* CaMgPH (space group P4/nmm): PET-OMAD-S (machine-learned potential) formation energy -0.79 eV per atom